Calculations on Ir₄AgCu (Amm2, No. 38) with PET-OMat-S (machine-learned potential) yield a bulk modulus of 234 GPa. Calculations on Cu₂Fe₅Pd (Imm2, No. 44) with DFT (r2SCAN) yield an electronic DOS in a window of about ±0.2 eV centered on the Fermi energy of 0.691 states/eV per atom, a spin polarization around the Fermi energy of -60.75 % and a maximum spin magnetic moment on a single atom of 2.930 μ_B. With EAM (force field), we obtain for TaMoCo₄Al₂ (P4/mmm, No. 123) (-1.5% biaxial strain in the (001) plane) an atomic volume of 13.7 Å^3/atom. Calculations on SbB₃N₄ (Cm, No. 8) with rev-vdW-DF2 yield a lowest optical phonon frequency at Γ (imaginary shown as negative) of 98.77 cm⁻¹. Calculations on ordered SnZnTe₀.₅S₀.₅Se (P3m1, No. 156) with r2SCAN+rVV10 (remark: doubtful: the gap is so narrow that the bands may be crossed or inverted) yield a computed minimum direct energy gap of 0.062 eV. With DFT (r2SCAN), we obtain for Ga2AlN2As (Imm2) an atomic volume of 14.4 Å^3/atom. With revTPSS, we obtain for Mn3Fe2Pt (P3m1) (remark: not the ground state) a net spin moment of 2.78 μB per atom. Calculations on TlCu₃Se₂ (C2/m, No. 12) (-1.5% biaxial strain in the (001) plane) with hybrid DFT (HSE06) yield an atomic volume of 20.1 Å^3/atom. Calculations on Pb3ZnSSe3 (Cm) with hybrid DFT (HSE06) yield a density ρ of 6.904 g/cm^3, a mean nearest-neighbour distance of 2.630 Å, a lattice constant a of 15.81 Å, a b lattice parameter of 4.187 Å, a c lattice constant of 7.222 Å and an angle β between the conventional lattice vectors a and c of 105.8 deg. With MACE-MPA-0 (machine-learned potential), we obtain for Ag3AlS4 (I-42m) a formation energy from the elements of -0.30 eV atom⁻¹. With hybrid DFT (HSE06), we obtain for MoRhCo (P21/m) a computed bandgap of 0.00 eV. Calculations on In₂GaBAs₄ (I4̄2m, No. 121) with hybrid DFT (HSE06) yield an atomic volume of 22.7 Å^3/atom.